DFT results

WTa3S8 in P-6m2
functional: PET-OMAD-S (machine-learned potential)
remark: doubtful: it includes the strain energy of another functional's geometry
energy of formation: -1.06 eV per atom

tetragonal Fe6GaCd in P4/mmm, No. 123, on the lattice of Fe6GaIn
functional: HSE
remark: doubtful: it relaxed to a cell whose proportions differ from the given one's by over 8%
bulk modulus: 111 GPa